First-principles data

crystal & symmetry & case & theory & remark & result \\
\hline
alpha-quartz SiO2 & P3221 & Hf on Si's site next to Mg on Si's site, charge -1, spin 1/2, about C1 symmetry, nucleus: Mg with 4 O at 1.83 to 2.03 Å, part of the defect, 2.03 Å from the atom with the most spin & DD-PBE0 on HSE06 geometries & HSE06, which gave the structure, may spread the hole too far & ²⁵Mg quadrupolar coupling constant C$_{Q}$ -22.5 MHz; atomic spin population (Voronoi partitioning) -0.006 electrons \\
baddeleyite (ZrO$_{2}$) & - & $\mathrm{Ta_{Zr}}$–$\mathrm{N_{O}}$ complex, net charge +1, electron spin 1/2, host O site with 3 bonds to Zr averaging 2.09 Å, symmetry close to C1 & r2SCAN on HSE06 geometries & this charge is never the stable one & spin population summed over all N atoms 0.82 electrons; spin population summed over all O atoms 0.21 electrons; spin population summed over all Ta atoms -0.02 electrons; spin population summed over all Zr atoms -0.01 electrons \\
amorphous In-Ga-Zn oxide (In:Ga:Zn = 1:1:2) & - & O atom (bonded to 1 In and 2 Zn; 3.90 Å from the defect) at interstitial H (charge +1; as a hydroxyl; nearest metals Ga at 2.5 Å, Zn at 2.6 Å, Ga at 2.7 Å, In at 2.7 Å and In at 2.8 Å) & LAK on r2SCAN geometries & such values missed their lab check; a learned potential made the glass; includes a lasting rearrangement of the glass & nuclear quadrupole coupling constant C_Q of ¹⁷O 4.87 MHz \\
rhombohedral AlF$_{3}$ & - & $\mathrm{Mn_{i}}$ defect & HSE & a lower state may be missing; a charge may not be stable; the carriers may be the host's own; the guest may have taken a host atom's site; this method missed its lab check & highest stable charge q 4 e \\
SiIOC(CH3)(CHC(CH3)(O)) adsorbed on Ni/Si-terminated NiSi(010) (axes b < a < c) & - & - & rev-vdW-DF2 & - & Bader charge on the adsorbate (net) -1.84 e; change in work function due to adsorption of one adsorbate per 1.16 nm² -0.40 eV; harmonic ν$_{max}$ of the adsorbate 3034 cm^-1 \\
adsorbed AlH$_{2}$ → adsorbed AlH + adsorbed H on θ-CuAl$_{2}$(101) with Al/Cu termination & - & - & RPBE//rev-vdW-DF2 & - & intrinsic activation energy of the surface step, from the adsorbed reactant 0.25 eV \\
post-reactive complex for GeCl$_{3}$CH$_{2}$CH$_{3}$ + Zn(C$_{2}$H$_{5}$)$_{2}$ → GeCl$_{2}$(CH$_{2}$CH$_{3}$)$_{2}$ + Zn(C$_{2}$H$_{5}$)Cl (ligand exchange, gas phase) & - & multiplicity: singlet & ωB97X-D3(BJ) & - & d(Zn–Cl) for the bond formed by the reaction 2.15 Å; zinc-chlorine bond order from Mayer analysis for the bond that the reaction forms 0.94 \\
a Si dangling bond (backed by two Si and one Ge) near the interface of HfO2/SiO2 on Si0.5Ge0.5(001) strained to Si & - & 0.5 Å into the Si0.5Ge0.5 from interface 1, the upper (001) face of Si0.5Ge0.5 against SiO2, total charge 0, reaction: Si-H → bare Si + H in a nearby bond & HSE06 + transition-state theory with a kT/h prefactor & one path at one site in one model; the products have a lower arrangement; this method missed its lab check & log10 k_−1 (k_−1 in s⁻¹, reverse step, ZPE-corrected) at 125 °C 5.3; log10 k_−1 (k_−1 in s⁻¹, reverse step, ZPE-corrected) at 400 °C 8.7 \\
non-crystalline ZrO$_{2}$ layer over a non-crystalline Al$_{2}$O$_{3}$ underlayer & - & O atom (bonded to 4 Zr at 2.07 to 2.78 Å; 3.1 Å from the defect's centre; 5.9 Å into the amorphous ZrO2 from the other interface) at an O vacancy (charge +2; 5.7 Å into the amorphous ZrO2 from the interface) in a stack & r2SCAN ΔSCF on HSE06 geometries & atoms' shifts narrowly missed their lab check; one small model of the interface; includes a wider rearrangement of the stack & ΔE$_{B}$(O 1s) referenced to the average line position inside the a-ZrO$_{2}$ layer without the defect 0.61 eV \\
amorphous Al$_{2}$O$_{3}$ with 7.2 F atoms/nm² & - & C atom (bonded to 2 F, and to Al of the surface) of intact adsorbed CF2, θ = 0.90 nm⁻² & r2SCAN+rVV10 & one small patch, and a learned potential made the glass; the surface is metastable, as it has a lower form; at best metastable, as a reacted form is lower & C–F bond length 1.28 Å; adsorbate–surface C–Al bond length 2.14 Å; vertical offset Δz from the highest non-H atom of the pre-adsorption surface 0.2 Å \\
F⁻-induced Si–N bond scission in SiF$_{3}$-N(SiH$_{3}$)$_{2}$ (a cluster representing silicon nitride) in water & - & etchant at 1 mol/L, no additional explicit waters, associative path & ωB97M-V/SMD//B3LYP-D4 & this method missed its lab check; with so few waters the separated reactants lie too high, so the etchant seems too reactive & E$_{el}$(reactant complex) − E$_{el}$(separated reactants) -3.9 kJ/mol; electronic energy of transition state 1 (silicon–fluorine bond formation) referenced to the infinitely separated reactants -5.1 kJ/mol; electronic energy of INT (adduct) relative to infinitely separated reactants -154.0 kJ/mol; electronic energy of the exit-channel complex relative to the separated-reactant asymptote 26.9 kJ/mol \\
hydrogen interstitial (H_i) in the vicinity of the interface between HfO$_{2}$/SiO$_{2}$ and Si$_{0.75}$Ge$_{0.25}$(001) coherently strained to silicon & - & a-SiO$_{2}$, 1.4 Å from interface 1 = upper Si$_{0.75}$Ge$_{0.25}$(001) surface in contact with SiO$_{2}$, 2-fold Si-bonded in the +1 state, 1-fold in the -1 state & HSE & one site in one model; shallow levels aren't counted; its rebonding leaves an atom further out short of a bond; its depth differs with its charge & stable charge state at the VBM of Si$_{0.75}$Ge$_{0.25}$ 1 e; thermodynamically stable charge state at E$_{F}$ = E$_{CBM}$ in Si$_{0.75}$Ge$_{0.25}$ -1 e \\
(0001) surface of β-Si$_{3}$N$_{4}$ with OH and NH coverages of 6.0 and 6.0 nm⁻² & - & C atom (in C8H25N4Ti; bonded to 3 H and N; one of 8 alike) of reacted Ti(NMe2)4 (turned into C8H25N4Ti (with H from the slab, on O)), θ = 0.67 nm⁻² & PBEsol ΔSCF on r2SCAN+rVV10 geometries & its lab check passed, but had no case like this; the surface is metastable, as it has a lower form; other products may be lower & C 1s binding energy (referenced to the vacuum level of the adsorbate-free surface, calibrated to one measured line) 290.72 eV \\
gaseous ZrCl3(hfac) & - & name: trichloro(hexafluoroacetylacetonato)zirconium & binary-encounter-Bethe (BEB) theory on G0W0 levels//ωB97X-D3(BJ) & not checked against measurements & electron collisional ionisation rate coefficient in a Maxwellian plasma with kT_e = 2 eV 3.5e-16 m³/s; electron collisional ionisation rate coefficient in a Maxwellian plasma with kT_e = 3 eV 3.7e-15 m³/s; electron collisional ionisation rate coefficient in a Maxwellian plasma with kT_e = 5 eV 2.9e-14 m³/s; electron collisional ionisation rate coefficient in a Maxwellian plasma with kT_e = 10 eV 1.7e-13 m³/s \\
the reaction O3* → O2* + O* on Ru(10-15) precovered with 2.2 tmm per nm² & - & 1.35 nm² cell, tmm: trimethylenemethane & optB88-vdW//rev-vdW-DF2 & the same calculation in rev-vdW-DF2 missed its lab check on clean surfaces' barriers; the layer rearranges into a lower form than its reference; an adsorbed state may be short-lived; it may split as it lands; the layer has a lower arrangement that the search missed; the layer rearranges into a higher form than its reference, and a lower one may exist; the search may have missed a lower arrangement of the layer; the barrier may be far too high, as the top wasn't joined to the reactant; no saddle, as the path falls straight to the products; further bonds break past the saddle & energy at the proposed path's maximum minus that of the non-interacting adsorbed products 4.15 eV \\
bare Ti(0001) & - & C atom (bonded to 6 Ti of the surface) of reacted Mo(CO)6 (split into C4MoO4 (on Ti), C (on Ti), O (on Ti) and CO (on Ti)), coverage 0.84 per nm² & r2SCAN+rVV10 & other products may be lower & shortest C–Ti_surf bond distance 2.03 Å; length of the longest bond from carbon to surface titanium 2.14 Å; vertical offset Δz from the highest non-H atom of the pre-adsorption surface -1.2 Å \\
Pca2₁ Hf$_{0.5}$Zr$_{0.5}$O$_{2}$ with La on 3.12% and P on 3.12% of the cation sites & - & at zero stress, single quasirandom Hf$_{15}$Zr$_{15}$LaPO$_{64}$ supercell without domain walls, tensor axes: 1 long axis, 3 along P (P = 0 in fluorite) & GGA-PBEsol & not checked against measurements & e33 piezoelectric coefficient -1.24 C/m2; e31 piezoelectric coefficient -1.56 C/m2; e32 piezoelectric coefficient -1.40 C/m2; e15 piezoelectric coefficient -0.14 C/m2; e24 piezoelectric coefficient 0.73 C/m2 \\
SrF$_{2}$(111) facet & - & reaction Sr* + 2 F* + 2 CO(g) → Sr vacancy + SrF2(CO)2(g) at a top Sr atom (originally bonded to 7 F), surface unit cell of 1.29 nm² & ωB97M-V//r2SCAN+rVV10 & not checked against measurements & ΔE$_{rxn}$ per atom removed (overall reaction) 6.33 eV \\
Al(CH3)2Cp adsorbed on Al-terminated NiAl(100) & - & - & rev-vdW-DF2 & this method missed its lab check on binding energies; an adsorbate's ring lies on the surface, and has nearly left its metal & harmonic ΔG$_{ads}$ at 200 °C, 10 Pa -1.20 eV; harmonic ΔG$_{ads}$ at 300 °C, 10 Pa -0.87 eV; harmonic ΔG$_{ads}$ at 400 °C, 10 Pa -0.54 eV \\
amorphous In-Ga-Zn oxide (In:Ga:Zn = 1:1:4) & - & O atom (bonded to 2 Ga and 2 Zn; 2.60 Å from the defect) at an O vacancy with one H 3.8 Å away (charge -1; as H on metal; the missing O was bonded to 1 In, 1 Ga and 2 Zn; the metals nearest to the vacant site are Zn at 1.6 Å, In at 1.6 Å, Zn at 2.1 Å, Zn at 2.4 Å and Ga at 2.9 Å) & r²SCAN & such values missed their lab check; a learned potential made the glass; it may ionize in a larger cell; metals trap two of the electrons, and in HSE06 such forms are almost never as stable as charge +1 & nuclear quadrupole coupling constant C_Q of ¹⁷O 3.32 MHz; quadrupolar asymmetry 0.62 \\
wurtzite BeO & P63mc & interstitial N, in the lowest form on its migration path & HSE & not checked against measurements & lowest principal elastic dipole moment at charge -1 and E$_{F}$ = E$_{v}$ (positive sign: defect expands the lattice) 15.6 eV; intermediate principal value of the elastic dipole tensor (positive = expansive) for charge state -1, Fermi level at the VBM 17.8 eV; highest elastic dipole principal value for the defect with charge -1, Fermi level at the top of the valence band (expansion positive) 29.8 eV \\
Mo-O hydrolysis step in acidic wet etching of MoO$_{3}$ (modeled by the MoO$_{2}$(OH)-OMoO$_{2}$OH cluster) with aqueous H$_{3}$O⁺ & - & 1 extra explicit H2O, 1 M etchant, hydrolysis & ωB97M-V/SMD//B3LYP-D4 & this method missed its lab check; rough, as its top isn't a saddle; the metal has fewer neighbors than in many solids, so may react far more easily than its film; the metal may hold too few waters; with so few waters the barrier may be far off; ωB97M-V's barriers on metals are below measured ones; forms with a further bridge, which can be much lower, were left out & activation free energy at 25 °C (largest rise from the reactants or any earlier minimum) 54.1 kJ/mol; log10 of the Eyring rate constant per bond (s⁻¹) at 25 °C and 1 M etchant 3.3 \\
N_O defect near the interface of SiO$_{2}$ with the polar faces of GaN & - & 1.2 Å into amorphous SiO$_{2}$ from interface 2 (N face, (000-1), of GaN), site bonded to 2 Si & HSE & one site in one model; a metastable level; this method missed its lab check & (0/-1) charge transition level above the VBM of GaN 1.72 eV; (0/-1) charge transition level below the CBM of GaN 1.49 eV; (0/-1) charge transition level above the VBM of amorphous SiO$_{2}$ 2.76 eV; energy from the 0/-1 transition level up to the amorphous SiO$_{2}$ CBM 4.71 eV \\
BCl$_{3}$ at the mono-Cl-terminated Ge(111) surface, one Cl per topmost Ge & - & molecularly adsorbed at 0.80 per nm² & RPBE-D3//r2SCAN+rVV10 & not checked against measurements & electronic adsorption energy ΔE$_{ads}$, exothermic negative -0.23 eV \\